With hybrid DFT (HSE06), we obtain for Ca2Li2SeTeF2 [P4mm] a calculated band gap of 2.84 eV.
With rMGGAC, we obtain for SrPtO3 (strontium platinum oxide) [Imma] a calculated band gap of 0.73 eV.